When F–P bond scission of PF* to F* + P* over the Al/Co termination of CoAl(110) is calculated with RPBE//rev-vdW-DF2 (remark: the saddle is mainly another motion than the bond's breaking), the activation barrier relative to the adsorbed reactant is 0.17 eV.

When MoO2Br2(ads) → MoO2Br(ads) + Br(ads) on the Mo(110) surface is calculated with optB88-vdW//rev-vdW-DF2 (remark: the same calculation in rev-vdW-DF2 missed its lab check; it probably has a faster way to split), the activation barrier relative to the adsorbed reactant is 0.25 eV and the transition-state level on the energy profile, with the gas-phase reactant as zero is -5.12 eV.

When the reaction Ti(NH2)Cl4* → Ti(NH2)Cl3* + Cl* on N/Ti-terminated TiN(100) is calculated with r2SCAN+rVV10//rev-vdW-DF2 (remark: the same calculation in rev-vdW-DF2 missed its lab check), the activation barrier relative to the adsorbed reactant is 0.77 eV.

When the reaction N2H4* → 2 NH2* on Ru(0001) precovered with 1.3 (EtCp) per nm² (1.59 nm² cell) is calculated with RPBE//rev-vdW-DF2, the activation barrier relative to the adsorbed reactant is 0.45 eV and the reverse activation energy relative to the separately adsorbed products is 2.53 eV.

When SiFCH3* → CH3* + SiF* on Co/Si-terminated CoSi(100) is calculated with rev-vdW-DF2 (remark: this method missed its lab check), the activation barrier relative to the adsorbed reactant is 0.87 eV.

When the elementary step CHCCH* → CHCC* + H* on the N-terminated (10-11) surface of ε-phase TaN is calculated with optB88-vdW//rev-vdW-DF2 (remark: the same calculation in rev-vdW-DF2 missed its lab check), the activation barrier relative to the adsorbed reactant is 0.80 eV.

When RuCl2(CO)3* → RuCl2(CO)2* + CO* on Ru/Si-terminated RuSi(110) with the CsCl structure is calculated with rev-vdW-DF2 (remark: this method missed its lab check), the activation barrier relative to the adsorbed reactant is 0.51 eV and the transition-state level on the energy profile, with the gas-phase reactant as zero is -2.65 eV.

When NH3* dissociation to NH2* + H* on Cl/Rh(111) with 7.0 Cl atoms/nm² (1.01 nm² cell) is calculated with rev-vdW-DF2 (remark: this method missed its lab check on clean surfaces' barriers), the activation barrier relative to the adsorbed reactant is 1.90 eV, the reverse activation energy relative to the separately adsorbed products is 0.89 eV, the transition-state level on the energy profile, with the gas-phase reactant as zero is 0.75 eV and the change in apparent activation energy relative to the clean surface, both measured from the gas phase is 0.52 eV.